First-principles data

r2SCAN+U predicts that MnScO3 (P2_1/c, No. 14) has an EFG tensor eigenvalue V_zz for Sc of 4.66 ×10²¹ V/m², a scandium electric field gradient (EFG) asymmetry parameter of 0.78, a Sc quadrupolar coupling constant C_Q (absolute value) of 24.8 MHz and a frequency of the uppermost Sc NQR line of 4.96 MHz. r2SCAN+rVV10 predicts that NbBS (P-3m1, No. 164) has an E_form of -1.06 eV per atom. r²SCAN gives Ca2InGa2 (Cmmm, No. 65) a DOS at the Fermi level of 0.41 per eV per atom. r²SCAN predicts that Rb2KPb2F7 (C2/m, No. 12) has an electron effective mass m_n* (density of states) of 0.72 m_0, a CB effective density of states at room temperature of 1.5e+19 per cm³, a ΔE to next CB of 0.94 eV, a hole effective mass of 2.2 m_0, a m_h* (DOS) of 2.0 m_0 and a valence band effective density of states N_v at room temperature of 7.2e+19 per cm³. r2SCAN+rVV10 gives Ba2MnSnSe5 (Cmc21) an average Bader charge of Ba of 1.44 e, an average Bader charge of Mn of 1.17 e, an average Bader charge of Sn of 1.21 e and an average Bader charge of Se of -1.05 e. r²SCAN predicts that CaPd4Ge2 (P42/mnm) has a mean atomic volume of 17.2 Å3/atom. r2SCAN shifted to the HSE06 gap gives Cs3KOs2O8 (P-3m1) an ordinary index n_o at 589 nm (E ⊥ c) of 1.87 and a n (E ∥ c, λ = 589 nm) of 1.92. r²SCAN predicts that La2Pt3Ga6 (P-62m, No. 189) has a mean atomic volume of 20.1 Å3/atom.